First-principles data

DFT-r2SCAN predicts that Li2PbGeS4 (I-42m) (-2.4% uniaxial strain along [001]) has a theoretical minimum direct energy gap of 2.745 eV.

HISS predicts that ZnAl4As4S (No. 160) (under biaxial strain of +2.4% in the (0001) plane) has a theoretical minimum direct energy gap of 2.605 eV.

DFT (LDA) gives Na2AlF5 (No. 123) a theoretical minimum direct energy gap of 5.976 eV.

DFT (LDA) gives KIF6 (No. 148) a theoretical minimum direct energy gap of 4.022 eV.

DFT-HSE06 gives MgSnO3 (R32) a theoretical minimum direct energy gap of 4.106 eV.

HSE12 predicts that SrSb2SnO6 (No. 146) (uniaxially strained by +1.5% along [0001]) has a theoretical minimum direct energy gap of 4.633 eV.

DFT-HSE06 gives B4N3P (No. 8) a theoretical minimum direct energy gap of 2.048 eV.

DFT-HSE06 predicts that Al3PAsSb (No. 156) has a theoretical minimum direct energy gap of 1.401 eV.

GW (G0W0 from HSE06) gives Li2ZnPbO4 (No. 121) a theoretical minimum direct energy gap of 3.067 eV.

PBEsol+SOC gives YLuV2O8 (No. 82) (lattice parameters set to LuInV2O8 values) a theoretical minimum direct energy gap of 2.646 eV.

vdW-DF-C09 predicts that Al5P3Sb2 (I-4m2) has a theoretical minimum direct energy gap of 0.892 eV.

r2SCAN+D3(BJ) predicts that BiNO2F6 (No. 65) (under 3 GPa) has a theoretical minimum direct energy gap of 3.714 eV.

HISS predicts that AgAlSiSe4 (I-4) (-1% uniaxial strain along [001]) has a theoretical minimum direct energy gap of 3.715 eV.

DD-r2SCANH gives Ga2Hf2O7 (No. 12) a theoretical minimum direct energy gap of 5.611 eV.

rVV10 gives LiTeO3F (C2/m) a theoretical minimum direct energy gap of 2.012 eV.

r2SCAN+D3(BJ) predicts that GeTiO4 (No. 9) (lattice parameters set to GeSiO4 values) has a theoretical minimum direct energy gap of 4.799 eV.

evGW0@r2SCAN gives α-NaFeO2-type SrHfN2 (R-3m) a theoretical minimum direct energy gap of 1.572 eV.

DFT-PBEsol predicts that ordered In0.25Al0.75P0.25Sb0.75 (No. 160) (uniaxially strained by -3% along [11-20]) has a theoretical minimum direct energy gap of 0.157 eV.

DFT-HSE06 predicts that SrPdPt2O6 (No. 65) has a theoretical minimum direct energy gap of 1.629 eV.

GW (G0W0 from PBE) gives Ga3P2As (No. 156) a theoretical minimum direct energy gap of 1.800 eV.

DFT-HSE06 gives Ca2NI (No. 194) (under 1.5 GPa) a theoretical minimum direct energy gap of 3.569 eV.

r2SCAN+D3(BJ)-ATM gives CdInAlSe3Te (No. 1) a theoretical minimum direct energy gap of 1.754 eV.

r2SCAN+D4 gives CaI2 (No. 166) a theoretical minimum direct energy gap of 4.608 eV.

DFT (LDA) predicts that LuHBrI (No. 186) has a theoretical minimum direct energy gap of 3.084 eV.

r2SCAN0 gives ScAsO4 (No. 13) a theoretical minimum direct energy gap of 6.206 eV.

DFT-r2SCAN predicts that RbKNaBi (No. 216) has a theoretical minimum direct energy gap of 0.633 eV.

SCAN0 predicts that ordered AlP0.5Sb0.5 (No. 156) (under biaxial strain of +2% in the (0001) plane) has a theoretical minimum direct energy gap of 1.695 eV, an elastic strain energy of 9.512 meV/atom and a mean biaxial stress (tension positive) of 3.061 GPa.

GW (G0W0 from PBEsol) gives TiAs2O6H2 (No. 147) a theoretical minimum direct energy gap of 5.026 eV.

N12-SX predicts that CsVOBrCl3 (No. 1) (under biaxial strain of -2% in the (100) plane) has a theoretical minimum direct energy gap of 2.130 eV.

CAM-B3LYP predicts that CaGaAlS4 (P4/nbm) has a theoretical minimum direct energy gap of 6.709 eV, a VRH shear modulus G of 23.20 GPa, a Young's modulus (Voigt–Reuss–Hill average) of 58.49 GPa, a C11 of 54.91 GPa, a C12 of 32.94 GPa and a C13 of 17.18 GPa.

DSH predicts that NaLaO2 (No. 160) has a theoretical minimum direct energy gap of 6.786 eV.

DFT-HSE06 predicts that Al4BSb5 (Imm2) has a theoretical minimum direct energy gap of 1.057 eV and a directionally averaged hole effective mass (harmonic mean) of 0.179 m0.